| crystal | case | method | remark | IR intensity per cell from the dynamic dipole normal to the surface [km/mol] |
|---|---|---|---|---|
| amorphous SiO2 surface model (OH coverage = 4.1 nm⁻²) | band of the O-C stretch of CH3 bonded to O (mixed with the Si-O stretch of O bonded to Hf and Si; 2 modes per cell) at the reacting site after the step O-H* + O-Hf(OMe)3* → (O)2Hf(OMe)2* + MeOH (earlier: Hf(OMe)4 monomer binds at O-H and loses OMe as MeOH), cell covering 1.5 square nanometres | DFT (PBEsol) | not checked against measurements; one small patch, and a learned potential made the glass; the product may have lower forms | 420 |